| Compound | Space group | System | Theory | Remark | Dislocation binding energy for a Fermi level 0.08 eV above the valence band maximum, positive if attractive [eV] | Dislocation binding energy for a Fermi level 0.59 eV above the valence band maximum, positive if attractive [eV] |
|---|---|---|---|---|---|---|
| Si | #227 | carbon interstitial at the 90° Shockley partial, Burgers vector 1/6⟨112⟩, line along ⟨110⟩, glide plane (111), core structure: glide set, with the single-period reconstruction, one defect per 15.4 Å of line | r2SCAN | this method missed its lab check | 2.12 | 2.28 |